Crystal, System, Theory, Remark, Result
a-SiO2 with 4.1 Si-CH3 groups/nm², "etch step (*O)3Si(CH3) + H2O(g) → (*O)2Si(CH3)(OH) + *OH (H2O breaking the Si-O back bond), at the Si that starts bonded to O at 1.61, O at 1.64, O at 1.66 and C at 1.84 Å, whose 1.66 Å bond breaks, 1.45 nm² cell", rev-vdW-DF2//r2SCAN+rVV10, not checked against measurements; one patch of a glass that a learned potential made; one site of one small amorphous model, adsorption energy of the pre-reaction complex (negative if exothermic) -0.40 eV; reaction energy at the most favourable site found (product relative to separated reactants) -1.36 eV
slab of Si(110) whose top-layer atoms are each capped with one H, "etch step (*Si)(*SiH)2SiH + HBr(g) → (*SiH)2SiHBr + *SiH (HBr breaking the Si-Si back bond), 1.25 nm² cell", r2SCAN+rVV10, not checked against measurements, adsorption energy of the pre-reaction complex (negative if exothermic) -0.14 eV; reaction energy ΔEr (product relative to isolated reactants) -0.44 eV